LiNbO3-type ZnSnO3 (R3c); B3LYP; calculated widest gap near the Fermi level 3.397 eV; calculated gap between filled and empty levels 3.397 eV; vs expt.: band gap = 3.4 eV
2H-NbS2 (No. 194), substitutional Ge on the S site (Ge(S)), 1 in 16; BEEF-vdW (remark: doubtful: it includes the strain energy of another functional's geometry); substitution energy 1.96 eV
Ba2MgAu6Al (No. 166); GGA-PBEsol; bulk modulus 63 GPa
(100) UAs2 surface (No. 129), 9.8 Å film; GGA-PBEsol; work function 3.84 eV
(100) BaBiS2F surface (No. 129), 8.4 Å film; HSE; mean distance to the nearest neighbour 2.529 Å; distance between the film's outermost nuclei 6.798 Å; shortest distance between two atoms 2.394 Å
CoPd3 (I4/mmm), (100) surface, 3.8 Å film; r²SCAN (remark: doubtful: it includes the strain energy of another functional's geometry); surface energy 1.63 J/m²
Ga2In2B2AsSb5 (No. 25); PET-OMAD-S (machine-learned potential); longitudinal speed of sound in a polycrystal 4.138 km/s; transverse speed of sound in a polycrystal 2.277 km/s; elastic Debye temperature 257.6 K
keatite (SiO2), substitutional Er on the Si site (Er(Si)) (site 1 of 2), 1 in 12; GGA-PBEsol; net spin moment of the cell 4 μB; largest spin moment on one atom 3.067 μB